- MoRuNi in C2/m, monoclinic, (001) surface, t_film = 12.0 Å: r2SCAN meta-GGA mean distance to the closest neighbouring atom 2.518 Å, slab thickness between the outermost nuclei 10.18 Å, shortest nearest-neighbor distance 2.457 Å
- Ru₃Rh in Pmmn, orthorhombic: DFT (PBE) E_f 0.01 eV/atom
- GeCSi₁₀ in Cm, monoclinic: DFT (PBE) (remark: doubtful: the gap is so narrow that the bands may be crossed or inverted) calculated energy gap 0.05 eV
- Mg₂CdZn₃O₆ in Cm, monoclinic, magnesium-site yttrium (site 2 of 2), 1/6 substitution: PET-MAD-S 1.6 (machine-learned potential) energy of substitution -1.32 eV
- MgGeTi2O6 in R3: MACE-MPA-0 (machine-learned potential) (remark: doubtful: the cell and its end members may not have kept one structure) formation energy referenced to the R3̄ phases of MgTiO₃ and GeTiO₃ 95.80 meV atom⁻¹
- InAl₂AsSb₂ in Cm, monoclinic: PBE+D4 (remark: doubtful: it includes the strain energy of another functional's geometry) E_f -0.13 eV/atom
- Pd₇Ga₃ in C2/m, monoclinic, palladium-site indium (site 4 of 4), 14.3% In substitution: DFT (PBE) electronic DOS in a window of about ±0.4 eV centered on the Fermi energy 0.383 states/eV per atom
- chalcopyrite AgGaS2 in I-42d: DFT (PBEsol) a-axis length 5.667 Å, lattice constant c 10.57 Å, crystallographic density D_x 4.727 g/cm3, mean distance to the closest neighbouring atom 2.356 Å, shortest nearest-neighbor distance 2.308 Å; vs observed: a = 5.753, c = 10.28 Å (chalcopyrite), density = 4.72 g/cm³ (chalcopyrite, X-ray)